Computed values

formula	space group	case	theory	remark	result
indium monophosphide (InP)	-	O_P–Si_In, charge 0, Cs symmetry, local vibrational mode: the 2nd highest of 8, an asymmetric P-Si-P stretch	r2SCAN meta-GGA	-	Δω_harm (²⁸Si→³⁰Si at defect Si) -9.2 cm⁻¹
wurtzite AlN	P63mc	Y on Al's site next to interstitial H, charge +1, Cs symmetry, local vibrational mode: the 4th highest of 4, mostly of atoms other than the defect's H, in a phonon gap	r2SCAN meta-GGA	its lab check passed, but had no case like this	H→D isotope shift of the defect's harmonic vibrational frequency -8.6 cm⁻¹; harmonic H/D frequency ratio with the defect's H replaced by D 1.014; harmonic ¹⁴N → ¹⁵N isotope shift for an N atom 1.02 Å from the defect H atom -8.8 cm⁻¹
zinc blende Si0.5Ge0.5	F-43m, no. 216	B_Si–O_i, an ordered alloy, charge -1, C1 but nearly Cs symmetry, local vibrational mode: the highest of 6, mainly a stretch of Si-O	r2SCAN meta-GGA	the structure may be metastable in r2SCAN	change in harmonic vibrational frequency upon ¹⁸O labeling of the ¹⁶O atom of the defect -44.9 cm⁻¹; ²⁸Si→³⁰Si isotope shift of the harmonic frequency for one Si atom 1.60 Å from the defect's O -7.6 cm⁻¹
gallium mononitride (GaN)	-	B_Ga–Sn_Ga, charge +1, C1 symmetry, local vibrational mode: the 4th highest of 7, mainly a stretch of N-B, in a phonon gap	r2SCAN meta-GGA	its lab check passed, but had no case like this	Δω_harm (¹¹B→¹⁰B at defect B) 5.2 cm⁻¹; harmonic ¹⁴N → ¹⁵N isotope shift for an N atom 1.70 Å from the defect B atom -6.7 cm⁻¹
c-indium sesquioxide	-	N_O–Zn_In, charge +3, C1 symmetry, local vibrational mode: the highest of 3	r2SCAN meta-GGA	its lab check passed, but had no case like this	harmonic ¹⁴N → ¹⁵N isotope shift for the defect N atom -21.0 cm⁻¹
zircon (ZrSiO4)	-	Y_Zr–H_i, charge 0, C1 symmetry, local vibrational mode: the 3rd highest of 4, in a phonon gap	r2SCAN meta-GGA	its lab check passed, but had no case like this; the structure may be metastable in r2SCAN	¹⁶O → ¹⁸O isotope shift of the harmonic frequency for an O atom 0.99 Å from the defect H atom -14.3 cm⁻¹
polar orthorhombic hafnium dioxide	Pca2_1, no. 29	Al_Hf–N_O, charge +1, at a 3-fold site of O, C1 symmetry, local vibrational mode: the only one, mainly a stretch of O-N	r2SCAN meta-GGA	its lab check passed, but had no case like this	harmonic ¹⁴N → ¹⁵N isotope shift for the defect N atom -14.9 cm⁻¹; ¹⁶O → ¹⁸O isotope shift of the harmonic frequency for an O atom 1.43 Å from the defect N atom -25.7 cm⁻¹
zinc monoxide (ZnO)	-	N_O–S_O, charge +2, C1 symmetry, local vibrational mode: the 4th highest of 4, an asymmetric Zn-S-Zn stretch, in a phonon gap	r2SCAN meta-GGA	its lab check passed, but had no case like this	harmonic ¹⁴N → ¹⁵N isotope shift for the defect N atom -0.4 cm⁻¹; harmonic frequency shift Δω for ³⁴S relative to ³²S at the defect's sulfur site -2.8 cm⁻¹
2H-MoS2	P63/mmc	F on S's site next to N on S's site, 2H polytype, at the measured lattice, charge 0, C3v symmetry, local vibrational mode: the 3rd highest of 3, mostly of atoms other than the defect's N and F, in a phonon gap	r2SCAN meta-GGA	its lab check passed, but had no case like this	harmonic ¹⁴N → ¹⁵N isotope shift for the defect N atom -0.5 cm⁻¹
gallium monoarsenide (GaAs)	-	O_As–Si_Ga, charge +2, Cs symmetry, local vibrational mode: the 3rd highest of 4	r2SCAN meta-GGA	-	Δω_harm (²⁸Si→³⁰Si at defect Si) -5.9 cm⁻¹; change in harmonic vibrational frequency upon ¹⁸O labeling of the ¹⁶O atom of the defect -9.1 cm⁻¹
cubic calcium difluoride (CaF2)	Fm-3m, no. 225	Y_Ca–H_i, charge 0, C4v symmetry, local vibrational mode: the 2nd highest of 3, 2-fold degenerate	r2SCAN meta-GGA	-	H→D isotope shift of the defect's harmonic vibrational frequency -278.7 cm⁻¹; harmonic H/D frequency ratio with the defect's H replaced by D 1.379
ordered Hf0.5Zr0.5O2	Pc, no. 7	W_Hf–H_i, polar orthorhombic phase, Hf and Zr in alternate (001) planes, charge +1, C1 symmetry, local vibrational mode: the 2nd highest of 3, a bend or wag of H across its bond to O	r2SCAN meta-GGA	-	¹⁶O → ¹⁸O isotope shift of the harmonic frequency for an O atom 0.97 Å from the defect H atom -1.7 cm⁻¹